Computed values

With r2SCAN, we obtain for Pb4PtIr3O14 in R-3m a net magnetization of 0.00 μB per atom.
Calculations on La2Au2Al in Immm with r2SCAN yield a net magnetization of 0.00 μB per atom.
Calculations on beta-strontium orthosilicate with HSE06 yield a net magnetization of 0.00 μB per atom.
Calculations on CsSn7Se8S6 in R-3 with r2SCAN+rVV10 yield a net magnetization of 0.00 μB per atom.
Calculations on Y2Mg7 in R3m with r2SCAN yield a net magnetization of 0.00 μB per atom.
With rev-vdW-DF2, we obtain for SnICl in Pmmn a net magnetization of 0.00 μB per atom.
With HSE06, we obtain for Ga23SbB8N32 in P1 a net magnetization of 0.00 μB per atom.
Calculations on GeP2S6 in R3 with r2SCAN+rVV10 yield a net magnetization of 0.00 μB per atom.
With r2SCAN, we obtain for Zr3TaC4 in Cmmm a net magnetization of 0.00 μB per atom.
With r2SCAN+U, we obtain for Fe11Ti(PO4)8 in P1 a net magnetization of 0.04 μB per atom.
Calculations on Rb2Si4O9 in P63/m with r2SCAN+rVV10 yield a net magnetization of 0.00 μB per atom.
Calculations on Sc3B5Sb in P-6m2 with r2SCAN yield a net magnetization of 0.00 μB per atom.
With r2SCAN, we obtain for ZrMo2C3 in P63/mmc a net magnetization of 0.00 μB per atom.
With r2SCAN, we obtain for Sr2Th3Hf5N10 in C2/m a net magnetization of 0.00 μB per atom.
Calculations on Ta8AsS in P4mm with r2SCAN yield a net magnetization of 0.00 μB per atom.
Calculations on Mn5GeB2 in I4/mcm with r2SCAN yield a net magnetization of 1.33 μB per atom.
Calculations on Sr4ThB10C10 in P4/m with PBEsol yield a net magnetization of 0.00 μB per atom.
Calculations on TaRuTe2 in P2/c with r2SCAN (remark: the magnetic order is undecided) yield a net magnetization of 0.00 μB per atom.
Calculations on Al2SnSe4 in C2/c with r2SCAN+rVV10 yield a net magnetization of 0.00 μB per atom.
With r2SCAN+rVV10, we obtain for AgIn(CO3)2 in P63/m a net magnetization of 0.00 μB per atom.
Calculations on InNbW3Se8 in P63/mmc with r2SCAN yield a net magnetization of 0.00 μB per atom.
Calculations on Mn2GaC in R-3m with r2SCAN yield a net magnetization of 0.00 μB per atom.
Calculations on LiCuAlBS4 in Pc with r2SCAN yield a net magnetization of 0.00 μB per atom.
Calculations on Zr12Ta5C16O2 in P-3m1 with r2SCAN yield a net magnetization of 0.00 μB per atom.
With r2SCAN+rVV10, we obtain for MgS5Cl4 in P1 a net magnetization of 0.00 μB per atom.
Calculations on Zr15Ag2Hg2Sb in P42/m with r2SCAN+rVV10 yield a net magnetization of 0.00 μB per atom.
Calculations on Ba2Sc8ZrPd8Sb9S2 in I-4m2 with PBEsol yield a net magnetization of 0.00 μB per atom.
With HSEsol, we obtain for BaSrCu4O4 in I-4m2 a net magnetization of 0.00 μB per atom.
Calculations on Y4NiTe3 in P2/c with r2SCAN yield a net magnetization of 0.00 μB per atom.
Calculations on Be4BPS4 in Pmn21 with r2SCAN yield a net magnetization of 0.00 μB per atom.
Calculations on MgGaAlTe2Se2 in C2 with r2SCAN+rVV10 yield a net magnetization of 0.00 μB per atom.
Calculations on Li2Al2SiAs4 in Pnma with r2SCAN yield a net magnetization of 0.00 μB per atom.